Computed values

Mn2NiMgAl4 (Pmmm); LDA; magnetic moment: 0.60 μB/atom
C2CrTa (P4/mmm); revPBE; magnetic moment: 0.58 μB/atom
CoNiRu2 (Pmm2); PBEsol; magnetic moment: 0.43 μB/atom
BiFe2InO6 (R3); HSE06; magnetic moment: 0.00 μB/atom